Calculated properties

* D03-ordered AlFe₃(110) surface, terminated by AlFe3 over AlFe3: DFT (r2SCAN) outer atoms move out from slab middle (Al) 0.05 Å
* orthorhombic AuBaLaSe₂Te (Cmcm, No. 63), Au vacancy (VAu): hybrid DFT (HSE06) transition level above valence band (0/-1) 0.03 eV, transition level below conduction band (0/-1) 1.74 eV
* hexagonal YbPdSn intermetallic (P-62m, No. 189), (10-10) slab, terminated by Sn over Pd: DFT (r2SCAN) work function 4.4 eV
* rock salt CaSe, Br on the Se site (BrSe): hybrid DFT (HSE06) transition level above valence band (+1/0) 2.92 eV, transition level below conduction band (+1/0) 0.05 eV
* monoclinic O₈P₂SrTi(001) surface (C2/m, No. 12), terminated by half a layer of Sr over O, from the bulk band edges: DFT (r2SCAN) ionization energy 4.7 eV
* tetragonal Mg₄RhPd intermetallic (P4/mmm, No. 123), (100) slab, terminated by Mg₂Pd over Mg₂Rh: DFT (r2SCAN) work function 3.5 eV
* sodalite-type Mg₄N₁₂P₆S, C on the N site (CN): r²SCAN with HSE06 band edges emission width at 300 K (electron capture at charge 0) 0.69 eV
* triclinic lanthanum zirconium oxide La₄Zr₃O₁₂ (P1, No. 1), Hf on the La site (HfLa), 1a site at (0.56, 0.09, 0.26): r²SCAN with HSE06 band edges emission width at 300 K (hole capture at charge 0) 0.59 eV
* monoclinic C₈H₈BF₂LiN₂O₄ (P2₁/m, No. 11): r²SCAN+rVV10 energy above hull 227 meV/atom, cohesive energy 5.07 eV/atom, density 1.61 g/cm³
* orthorhombic GdO₃Sc(121) surface, terminated by O over 2 O, O and O: DFT (r2SCAN) theoretical gap at face 4.21 eV
* SrₓBa₁₋ₓGd₂O₄ (x = 0.875) (Pnma, No. 62), chemically disordered alloy: DFT (r2SCAN) mean sizes of spin moments in atomic spheres (Gd) 6.84 μB
* ZrCuSiAs-type AsLaOZn, Ni on the Zn site (NiZn): hybrid DFT (HSE06) transition level above valence band (0/-1) 0.45 eV, transition level below conduction band (0/-1) 0.86 eV